Simulation summary

ωB97X-D3(BJ) run on gaseous SF3Br⁺, doublet, cation of: bromotrifluorosulfur finished: largest F-S-F angle = 100 degrees